{"compound": "PdTa3Si4", "space_group": "Pm", "method": "GGA-PBEsol", "DOS within ~0.2 eV of EF [states/eV per atom]": 0.483}